formula; system; method; R(P-As) in the transition-state geometry, new bond [Å]; R(H-As) in the transition-state geometry, new bond [Å]; d(P–H) at the TS (bond cleaved) [Å]; lower bound on the imaginary mode frequency at the first-order saddle point [cm-1]
bare (001) face of GaAs with the β-type centered (4×4) reconstruction; reaction PH3(g) → PH2* + H* (dissociative adsorption) at the two atoms of one dimer (bare As and bare As), dimer located midway along its block, lateral cell area 1.28 nm²; r2SCAN+rVV10; 2.54; 1.67; 1.89; 744